Computed values

Task: estimate the DD-PBE0 on HSE06 geometries result for an iron atom occupying an aluminum lattice site in alpha-aluminum oxide (space group R-3c) (charge -2, spin 3/2, about C3 symmetry, nucleus: O with 4 Al at 1.85 to 1.97 Å, 3.23 Å from the atom with the most spin, mean of 3 alike).
Answer: ¹⁷O Fermi contact term -0.26 MHz, ¹⁷O dipolar hyperfine coupling T (A∥ = a_iso + 2T) -0.38 MHz, eQV_zz/h at the ¹⁷O nucleus 2.32 MHz and net spin within the atom's Voronoi cell 0.003 electrons

Q: What does r2SCAN+rVV10 give for Si2Cl6 adsorbed on bare Mo(110) (coverage 0.89 per nm², intact) (remark: at best metastable, as a reacted form is lower in r2SCAN+rVV10)?
A: The Bader charge on the adsorbate (net, positive for electron loss) is -0.41 e and the work function change upon adsorption is -0.96 eV.

Task: estimate the PBE0-D3(BJ) result for the gas-phase reaction WOF4(NCMe) → WOF4 + MeCN (NCMe: acetonitrile) (remark: this method missed its lab check).
Answer: BDE_298 70.3 kJ mol⁻¹ and reaction entropy ΔS_r (298 K, 1 bar) 121 J/(mol K)

Q: What does RPBE//rev-vdW-DF2 give for Ni(CH3C(CH2)CH3)(tmeda)Cl adsorbed on Al/Ni-terminated NiAl(110) (tmeda: tetramethylethylenediamine) (remark: the same calculation in rev-vdW-DF2 missed its lab check)?
A: The E_f [Ni(s)/CH4(g)/NH3(g)/HCl(g)/H2(g) references] is 11.05 eV.

Task: estimate the PBEsol on r2SCAN geometries result for an extra Ga atom in amorphous SiO2 of ordinary density, built by bond switching (charge +1, Fermi level at mid-gap, mean over cells' lowest sites) (remark: not checked against measurements; the glass is a bond-switching model).
Answer: E_sol vs. bulk Ga 0.93 eV and E_sol vs. isolated Ga atom -2.13 eV

Q: What does RPBE give for the aluminum self-interstitial in Zr4Al3 (space group P6/mmm) (remark: the same calculation in r2SCAN missed its lab check on diffusion in compounds; a lower path may exist)?
A: The activation energy for migration within the ab plane is 0.22 eV, the activation enthalpy of diffusion perpendicular to c, ΔH_f + ΔH_m, at stoichiometry and 300 °C is 4.17 eV, the migration barrier along c is 1.02 eV and the E_a of diffusion along [001], formation energy included, stoichiometric material at 300 °C is 4.97 eV.

Q: What does RPBE + Boltzmann transport with electron-phonon scattering give for tetragonal yttrium dicarbide (space group I4/mmm) (remark: the same calculation in r2SCAN missed its lab check on Hall coefficients for a constant mean free path)?
A: The low-field Hall coefficient R_0 for H ∥ a at T = 295 K is -2.41 ×10⁻¹⁰ m³/C, the low-field ordinary Hall coefficient R_H at 295 K for B ∥ c is -2.35 ×10⁻¹⁰ m³/C, the 295 K ordinary Hall coeff. (low field, avg. over directions, − for electrons, + for holes) is -2.39 ×10⁻¹⁰ m³/C and the μ_Hall (295 K, e-ph scattering only, from direction-averaged quantities) is 14 cm²/Vs.

Task: estimate the scalar-relativistic Hartree-Fock result for an isolated pair of neutral Ti and Ga atoms (lowest electronic state found, relative to the separate atoms) (remark: not checked against measurements).
Answer: interaction energy at a separation of 0.6 Å 634.0 eV, interaction energy at a separation of 0.7 Å 371.8 eV, interaction energy at a separation of 0.8 Å 234.0 eV, interaction energy at a separation of 0.9 Å 152.5 eV, interaction energy at a separation of 1 Å 100.5 eV and interaction energy at a separation of 1.1 Å 66.71 eV

Q: What does LDA on PBEsol geometries give for a-ScSi (melt-quenched) (remark: a learned potential made the glass)?
A: The N(E_F) is 0.68 states/(eV atom) and the energy above the Cmcm crystal is 0.274 eV/atom.

Task: estimate the PBE0-D3(BJ)/SMD//B3LYP-D4 result for the Si-C bond-breaking step in wet etching of low-k SiCOH (modeled by the Si(CH3)3-CH3 cluster) by HF in water (3 further explicit waters, etchant at 1 mol/L, direct path with no adduct) (remark: this method missed its lab check).
Answer: largest free energy barrier at 25 °C measured from the reactants or any preceding minimum 161.6 kJ mol⁻¹ and decadic logarithm of the Eyring–Polanyi rate per bond in s⁻¹ at 25 °C with etchant at 1 mol dm⁻³ -15.5

Q: What does DFT-r2SCAN give for an iridium atom occupying a silicon lattice site in alpha-quartz silica (space group P3221) (net spin 0 μB at charge +1 and 1 μB at charge 0, in a metastable form at charge 0)?
A: The configuration-coordinate difference ΔQ between the q = +1 and q = 0 equilibrium geometries is 3.87 amu^½ Å and the max. atomic displacement, +1/0 is 0.32 angstrom.

Task: estimate the RPBE result for niobium nitride (space group Fm-3m) (in shear on (111) along [11-2], other stresses relaxed) (remark: not checked against measurements; in r2SCAN the structure is unstable, or nearly so, even before it's strained; earlier instabilities weren't tested).
Answer: shear strain (engineering) at peak stress 10.5 %

Task: estimate the DFT-HSE06 result for a lanthanum-site vacancy in hexagonal lanthana (space group P-3m1) (charge 0, spin 1/2, about C1 symmetry, nucleus: La with 7 O at 2.28 to 2.81 Å, 4.03 Å from the atom with the most spin) (remark: a lower, rearranged state exists; the state is in doubt; the isotropic part lacks core polarization).
Answer: A_iso(¹³⁹La) -3.50 MHz and anisotropic ¹³⁹La hyperfine coupling constant b (A∥ = a + 2b) 0.55 MHz

Q: What does PBE0-D3(BJ) give for the gas-phase reaction Ge(tfac)2 → Ge(tfac) + tfac (tfac: trifluoroacetylacetonato) (remark: not checked against measurements)?
A: The BDE_298 is 318.4 kJ mol⁻¹ and the reaction entropy ΔS_r (298 K, 1 bar) is 210 J/(mol K).

Q: What does PBEsol on r2SCAN geometries give for an extra lead atom in porous organosilicate glass (SiCOH) with a 2:3 methyl-to-Si ratio (charge +1, Fermi level at mid-gap, mean over cells' lowest sites) (remark: not checked against measurements; the glass is a bond-switching model)?
A: The E_sol vs. bulk Pb is 2.28 eV and the E_sol vs. isolated Pb atom is -1.06 eV.

Q: What does DFT (LDA) give for a stack of α-In2Se3-type Ga2Se3 (fourfold side down), α-In2Se3-type Ga2Se3 (fourfold side up) and α-In2Se3-type Ga2Se3 (fourfold side up) (bottom to top) in AbBcA BaCcB CbAaC stacking (sites lettered from the bottom, anions in capitals) (remark: not checked against measurements; rough, as the gap is nearly or fully closed)?
A: The VB edge position relative to E_vac on the upper side is -4.024 eV and the CB edge position vs. top vacuum level is -3.964 eV.

Task: estimate the r2SCAN+rVV10 result for SiH4 adsorption on fluorinated rutile-phase GeO2(110) (5.6 F_t and 5.6 F_br per nm²) (coverage 0.93 per nm², intact) (remark: not checked against measurements; depends on the slab's thickness).
Answer: adsorption energy, negative when adsorption is favourable -0.19 eV

Task: estimate the r2SCAN+rVV10 result for HCl adsorbed on Ir(111), with a quarter layer of O in fcc hollows (2×2) (coverage 0.98 per nm², intact) (remark: not checked against measurements; at best metastable, as a reacted form is lower in r2SCAN+rVV10).
Answer: adsorption energy, negative when adsorption is favourable -0.63 eV

Q: What does LAK on r2SCAN geometries give for an In atom (neighbours O at 2.08, 2.11, 2.18, 2.18 and 2.35 Å; H at 2.00 Å; nearest metal Ga at 3.08 Å; 2.0 Å from the defect) at an O vacancy holding two H (charge +1; as two H on metals; the missing O was bonded to 1 In and 3 Ga; nearest metals Ga at 2.1 Å, Ga at 2.3 Å, In at 2.3 Å, Ga at 2.9 Å and In at 3.6 Å) in amorphous In-Ga oxide (In:Ga = 1:5) (remark: a learned potential made the glass; the structure isn't a minimum in HSE06; the isotropic part lacks core polarization; this form is never the stable one in HSE06)?
A: The ¹¹⁵In isotropic hyperfine coupling constant is 20.4 MHz, the principal hyperfine parameter A_ii of ¹¹⁵In (smallest in magnitude) is 18.4 MHz, the second-strongest principal hyperfine coupling to the indium-115 nucleus is 19.1 MHz and the largest-magnitude principal value of the ¹¹⁵In hyperfine tensor is 23.7 MHz.

Task: estimate the r2SCAN+rVV10 result for the etch step (*Si)2(*SiCl)Si• + FNO(g) → (*Si)2(*SiCl)SiF + NO(g) (the dangling bond taking F from FNO) on Si(100)-(2×1), with one Cl on each dimer atom (1.18 nm² cell).
Answer: vibrational zero-point energy of the separated products relative to that of the separated reactants 0.00 eV

Task: estimate the rev-vdW-DF2 result for adsorbed layer of O atoms on Si-terminated TaSi2(10-12) (1.53 nm² cell) (remark: not checked against measurements; the surface itself rearranges; lies above a mixture of thinner and denser layers in rev-vdW-DF2).
Answer: mean energy of formation per adsorbate from O2(g) at 5.9 per nm² -3.77 eV, mean energy of formation per adsorbate from O2(g) at 7.9 per nm² -3.74 eV, mean energy of formation per adsorbate from O2(g) at 9.8 per nm² -3.76 eV, mean energy of formation per adsorbate from O2(g) at 11.8 per nm² -3.73 eV and mean energy of formation per adsorbate from O2(g) at 18.3 per nm² -3.68 eV

Task: estimate the r2SCAN on HSE06 geometries result for a chromium atom occupying a gallium lattice site in β-gallium(III) oxide (space group C2/m) (charge +1, spin 1, on the Ga site with 6 O at a mean 2.00 Å, about Cs symmetry).
Answer: total spin population on the Cr atoms 2.02 electrons, total spin population on the Ga atoms 0.04 electrons and total spin population on the O atoms -0.06 electrons

Q: What does r2SCAN+rVV10 give for 3-atom Co cluster on clean Ge(100), p(2×2) asymmetric-dimer reconstruction (lowest form found, including any reaction with the surface) (remark: this method missed its lab check; an atom lies within the surface; may include a change of the surface itself; it reacts with the surface, and a lower structure may well be missing)?
A: The energy gain per atom on clustering of isolated adatoms (positive if clustering is favorable) is 0.56 eV.

Q: What does DFT-HSE06 give for interstitial carbon close to the interface of SiO2 with the (11-20) face of 4H-SiC (2.2 Å into the amorphous SiO2 from interface 1, bonded to 1 O + 1 Si at charge +2, bonded to 1 O + 2 Si at charge -2) (remark: one site in one model; includes a wider rearrangement of the stack; the defect moves or rebonds away from this site; this method missed its lab check)?
A: The Hubbard U of the defect level, U_eff, with q = +1 as the middle charge state is 0.58 eV.

Task: estimate the DFT-r2SCAN result for Hf4NiP (space group P4/mcc).
Answer: cell parameter a 6.378 angstrom and cell parameter along the c axis 5.252 angstrom

Task: estimate the B2GP-PLYP-D3(BJ)//ωB97X-D3(BJ) result for dissociative electron attachment to gas-phase MoO2Cl2 yielding MoO2Cl⁻ + Cl (remark: not checked against measurements; a ground state's spin is unsure).
Answer: thermochemical threshold at 0 K 2.08 eV

Task: estimate the rev-vdW-DF2 result for SiCH3 adsorbed on silicon-terminated CoSi2(111) after deposition of 16.1 at./nm² of silicon (1.12 nm² cell).
Answer: shortest adsorbate-surface Si-Si bond length 2.45 angstrom, intra-adsorbate C–H bond length 1.10 angstrom and intra-adsorbate C–Si bond length 1.89 angstrom

Q: What does ωB97M-V//r2SCAN+rVV10 give for the reaction O-H* + Hf(NMe2)4 → O-Hf(NMe2)3* + HNMe2 (Hf(NMe2)4 = tetrakis(dimethylamido)hafnium) at a full inhibitor layer of chlorotrimethylsilane (bound by SiMe3Cl + H* → SiC3H9* + HCl; 2.5 per nm²), less one molecule per cell, on non-crystalline HfO2 with 6.7 surface OH groups per square nanometer (1.19 nm² cell) (remark: not checked against measurements; from a constrained structure, not a true saddle; one patch of a glass that a learned potential made)?
A: The ΔE‡ relative to the separated reactants is -1.37 eV and the ΔE_TS, inhibited minus uninhibited surface, each at its best site is 0.76 eV.

Q: What does DFT-r2SCAN give for monoclinic (P21/c) ZrO2 with Nd on 6.25% of the cation sites and compensating vacancies on 1.56% of the O sites (stress-free, one quasi-random Zr30Nd2O63 cell) (remark: not checked against measurements)?
A: The smallest pseudocubic lattice constant is 5.177 angstrom, the intermediate pseudocubic lattice parameter is 5.258 angstrom and the maximum pseudocubic lattice parameter is 5.346 angstrom.

Q: What does one-shot HSE06 on r2SCAN+rVV10 orbitals and geometries give for a free-standing (101) film of 6 cation layers cut from tetragonal (P42/nmc) ZrO2 (indexed on a 3.6 × 3.6 × 5.2 Å cell, bare, doped with 1 Al for Zr and 1 interstitial H per 45 Å² cell, dopants in the middle layers) (remark: not checked against measurements; the doped film is only metastable; the k-mesh can miss a band edge)?
A: The ionisation energy on the higher-vacuum-level side is 7.89 eV, the ionisation energy on the lower-vacuum-level side is 7.77 eV, the electron affinity referenced to the higher of the slab's two vacuum levels is 2.42 eV, the electron affinity (EA) on the lower-vacuum-level side is 2.30 eV and the calculated VBM–CBM gap (counting any surface states) is 5.47 eV.

Q: What does ωB97X-D3(BJ) give for gaseous SnF2(NH2)2 (name: diamidodifluorotin)?
A: The energy of zero-point vibrations is 1.500 eV.

Q: What does LAK on r2SCAN geometries give for an O atom (neighbours Ga at 1.83 Å (which has 4 O), Ga at 1.85 Å (3 O), Zn at 2.09 Å (5 O); 3.67 Å from the defect) at an O vacancy (charge +1; the missing O was bonded to 1 In and 3 Ga; nearest metals Ga at 2.0 Å, Ga at 2.3 Å, Ga at 2.4 Å, In at 2.5 Å and Ga at 3.7 Å) in amorphous InGaZnO4 (remark: not checked against measurements; a learned potential made the glass; it may ionize in a larger cell; this form is never the stable one in HSE06)?
A: The ¹⁷O isotropic hyperfine coupling constant is -55.2 MHz, the smallest-magnitude principal component of the oxygen-17 hyperfine interaction is -46.4 MHz, the principal value of A(¹⁷O) with the second-largest magnitude is -46.5 MHz and the largest-magnitude principal value of the ¹⁷O hyperfine tensor is -72.6 MHz.